Calculated properties

formula	system	method	remark	result
hydroxylated h-La₂O₃(0001) with 10.0 OH nm⁻²	surface O atom (bonded to 2 La, and to Ta of the adsorbate; 0.2 Å above the adsorbate-free surface's top heavy atom) beside the adsorbed product of the step O-H* + TaCl5 → O-TaCl4* + HCl, areal coverage of 0.83 per square nanometer	r²SCAN ΔSCF on r²SCAN+rVV10 geometries	its lab check passed, but had no case like this; one of several forms of this termination; the surface is metastable, as it has a lower form; the substrate's O line converged slowly; the product may have lower forms; a little less sure, as it converged slowly	O 1s chemical shift referenced to the substrate's own O 1s line 3.64 eV; screening component of the substrate-referenced oxygen 1s binding-energy shift 0.43 eV
amorphous In-Ga-O with In:Ga = 3:1	O atom (neighbours Ga at 1.88 Å (which has 4 O), In at 2.17 Å (5 O), In at 2.19 Å (6 O), In at 2.29 Å (6 O)), quenched structure 5, no defects	LAK ΔSCF on r²SCAN geometries	not checked against measurements; a learned potential made the glass	O 1s BE shift vs. mean O BE of the defect-free film 0.59 eV